{"formula": "B1 thallium chloride", "xc": "PBEsol", "remark": "doubtful", "low-frequency dielectric constant": 19.9, "experimental value": "TlCl (CsCl type (B2), Pm-3m): static permittivity = 32 (at 0.5-1 MHz)"}
{"formula": "AlAs₂In₃N₂", "sg": "Pmm2", "xc": "r2SCAN", "formation energy [eV/atom]": -0.19}